| crystal | symmetry | system | method | result |
|---|---|---|---|---|
| Ga4OSe4 | P-3m1 | gap: HSE06, wavelength: 230, period: 100, width: 30, height: 150 | r2SCAN with the gap of HSE06, with independent particles | film's refractive index n at 230 nm 2.99; film's extinction coefficient k at 230 nm 1.32 |
| Y3LiNaTe2Se3 | R3m | - | r2SCAN+rVV10 | shear modulus 28 GPa; Young's modulus 71 GPa |
| Ir3AgO8 | C2/m | (201)-oriented surface | r²SCAN | work function 6.5 eV |
| Sn2Na2S3 | I213 | (310)-oriented surface | r2SCAN+rVV10 | surface energy 0.5 J/m2 |
| Hf8C5 | R-3m | - | r²SCAN | calculated band gap 0.0 eV |
| BiPb4Nb3Te2 | P4/mmm | - | r2SCAN+rVV10 | calculated band gap 0.0 eV |
| W2CuN3 | P-3m1 | - | r²SCAN | volume 11 Å³/atom |
| Be4Ba3Si4B4O21 | P21 | - | r²SCAN | electronic permittivity 2.99; lowest optical vibration at Γ 68 cm⁻¹; highest vibration at Γ, with the longitudinal shift 1219 cm⁻¹; mean frequency of the polar vibrations 139 cm⁻¹ |
| KAuH3 | I4/mmm | (101) surface | r2SCAN+rVV10 | surface energy 0.4 J/m2 |
| Sc2NiIn | Fm-3m | - | PBEsol | volume 19 Å³/atom |
| RhCoP | F-43m | - | r²SCAN | bulk modulus 241 GPa |
| GaAuS2 | Ibam | - | HSEsol | formation energy -0.5 eV/atom |